DFT results

With PBE against the same mixture, we obtain for Hf₂InNbO₈ (space group No. 1) (compare: mixture) an E(compound) − E(competing-phase mixture) in DFT-PBE of 37 meV atom⁻¹.

With PBE against the same mixture, we obtain for K₄NbO₁₂Sb₃ (space group No. 166) (compare: mixture) an E(compound) − E(competing-phase mixture) in DFT-PBE of 24 meV atom⁻¹.

Calculations on AgBiLi₂ (space group No. 216) (compare: mixture) with PBE against the same mixture yield an E(compound) − E(competing-phase mixture) in DFT-PBE of 3 meV atom⁻¹.

Calculations on Os₂ReTa₂Zr (space group No. 123) (compare: mixture) with PBE against the same mixture yield an E(compound) − E(competing-phase mixture) in DFT-PBE of 25 meV atom⁻¹.

With PBE against the same mixture, we obtain for NaOs₂P₂ (space group No. 139) (compare: mixture) an E(compound) − E(competing-phase mixture) in DFT-PBE of 43 meV atom⁻¹.

Calculations on BaZn₂ (space group No. 74) (compare: mixture) with PBE against the same mixture yield an E(compound) − E(competing-phase mixture) in DFT-PBE of 4 meV atom⁻¹.

Calculations on MgO₆Ti₂Zn (space group No. 146) (compare: mixture) with PBE against the same mixture yield an E(compound) − E(competing-phase mixture) in DFT-PBE of 13 meV atom⁻¹.

With PBE against the same mixture, we obtain for C₂TiV (space group No. 141) (compare: mixture) an E(compound) − E(competing-phase mixture) in DFT-PBE of 42 meV atom⁻¹.

With PBE against the same mixture, we obtain for AlCaF₅ (space group No. 62) (compare: mixture) an E(compound) − E(competing-phase mixture) in DFT-PBE of -16 meV atom⁻¹.

Calculations on Ba₂CsF₉Li₂Mg (space group No. 194) (compare: mixture) with PBE against the same mixture yield an E(compound) − E(competing-phase mixture) in DFT-PBE of 27 meV atom⁻¹.

With PBE against the same mixture, we obtain for KO₃ (space group No. 140) (compare: mixture) an E(compound) − E(competing-phase mixture) in DFT-PBE of 12 meV atom⁻¹.

With PBE against the same mixture, we obtain for F₆PdZr (space group No. 148) (compare: mixture) an E(compound) − E(competing-phase mixture) in DFT-PBE of -2 meV atom⁻¹.

Calculations on C₅GdTa₄ (space group No. 166) (compare: mixture) with PBE against the same mixture yield an E(compound) − E(competing-phase mixture) in DFT-PBE of -2 meV atom⁻¹.

With PBE against the same mixture, we obtain for LaN₂Pr (space group No. 156) (compare: mixture) an E(compound) − E(competing-phase mixture) in DFT-PBE of 17 meV atom⁻¹.

Calculations on BCoTi (space group No. 189) (compare: mixture) with PBE against the same mixture yield an E(compound) − E(competing-phase mixture) in DFT-PBE of -50 meV atom⁻¹.

With PBE against the same mixture, we obtain for AsH₆LiO₆ (space group No. 146) (compare: mixture) an E(compound) − E(competing-phase mixture) in DFT-PBE of 41 meV atom⁻¹.

Calculations on F₃NaPb (space group No. 161) (compare: mixture) with PBE against the same mixture yield an E(compound) − E(competing-phase mixture) in DFT-PBE of -1 meV atom⁻¹.

With PBE against the same mixture, we obtain for Cs₂CuS₄V (space group No. 70) (compare: mixture) an E(compound) − E(competing-phase mixture) in DFT-PBE of -27 meV atom⁻¹.

Calculations on Br₃CsSr (space group No. 62) (compare: mixture) with PBE against the same mixture yield an E(compound) − E(competing-phase mixture) in DFT-PBE of -27 meV atom⁻¹.

With PBE against the same mixture, we obtain for Cs3CrO4F (space group I4/mcm) (compare: mixture) an E(compound) − E(competing-phase mixture) in DFT-PBE of 1 meV atom⁻¹.

With PBE against the same mixture, we obtain for Cd(OH)Cl·4H₂O (space group No. 1) (compare: mixture) an E(compound) − E(competing-phase mixture) in DFT-PBE of 27 meV atom⁻¹.

Calculations on Cl₆Cs₄Sr (space group No. 167) (compare: mixture) with PBE against the same mixture yield an E(compound) − E(competing-phase mixture) in DFT-PBE of -40 meV atom⁻¹.

Calculations on AlBaBiS₄ (space group No. 14) (compare: mixture) with PBE against the same mixture yield an E(compound) − E(competing-phase mixture) in DFT-PBE of 44 meV atom⁻¹.

Calculations on CoOSeSr (space group No. 186) (compare: mixture) with PBE against the same mixture yield an E(compound) − E(competing-phase mixture) in DFT-PBE of 18 meV atom⁻¹.

With PBE against the same mixture, we obtain for LiO₄RhSi (space group No. 74) (compare: mixture) an E(compound) − E(competing-phase mixture) in DFT-PBE of 35 meV atom⁻¹.

Calculations on La₂NaPS₂ (space group No. 164) (compare: mixture) with PBE against the same mixture yield an E(compound) − E(competing-phase mixture) in DFT-PBE of 3 meV atom⁻¹.

Calculations on Ba₂O₈SrV₂ (space group No. 166) (compare: mixture) with PBE against the same mixture yield an E(compound) − E(competing-phase mixture) in DFT-PBE of 13 meV atom⁻¹.

Calculations on CCo₂MgNi (space group No. 123) (compare: mixture) with PBE against the same mixture yield an E(compound) − E(competing-phase mixture) in DFT-PBE of -15 meV atom⁻¹.

Calculations on Be₅C₃K₂N₈ (space group No. 25) (compare: mixture) with PBE against the same mixture yield an E(compound) − E(competing-phase mixture) in DFT-PBE of -19 meV atom⁻¹.

With PBE against the same mixture, we obtain for BiPbPd₃S₂ (space group No. 166) (compare: mixture) an E(compound) − E(competing-phase mixture) in DFT-PBE of 18 meV atom⁻¹.

Calculations on NSi₃Th₅ (space group No. 193) (compare: mixture) with PBE against the same mixture yield an E(compound) − E(competing-phase mixture) in DFT-PBE of 40 meV atom⁻¹.

With PBE against the same mixture, we obtain for Ti4O5 (space group I4/m) (compare: mixture) an E(compound) − E(competing-phase mixture) in DFT-PBE of 42 meV atom⁻¹.